Computed values

Crystal  Space group  Case  Functional  Calculated band gap [eV]
MgNiIn intermetallic  No. 62  -  HSE06  0.00
AgAl6 intermetallic  No. 139  (0 0 1) facet, 13.7-Å-thick slab  LDA  0.00